Calculations on the step running along [1-210] that results from misorientation towards (10-10) on the (10-11) surface of Co (P63/mmc) (unreconstructed, terrace ending in a close pair of planes, one layer high, from the vicinal (20-21) surface with terraces 8.0 Å wide, lowest-energy edge termination in PBEsol, whose least coordinated atom is Co with 8 neighbours) with RPBE on rescaled PBEsol geometries (remark: such dipoles came out smaller than the few measured ones) yield a step dipole per period along the edge (positive values lower the work function) of 0.027 D.